Simulation summary

According to PET-MAD-S 1.6+D3(BJ) (machine-learned potential), AsIn$_{4}$P$_{2}$Sb (Pmm2, no. 25) has a Voigt–Reuss–Hill shear modulus of 25.58 GPa, a Young's modulus E in the Hill approximation of 66.95 GPa, a ν$_{VRH}$ of 0.309, a Vickers hardness (empirical model) of 3.863 GPa, a polycrystalline longitudinal sound velocity of 4.172 km s⁻¹ and a speed of sound (shear waves, polycrystal) of 2.195 km s⁻¹.
According to PBE+D3(BJ), an isolated sheet of InTe (indium(II) telluride) (P$\bar{6}$m2, no. 187) (1 ML) has a hole effective mass (harmonic mean over directions) of 3.101 m_0.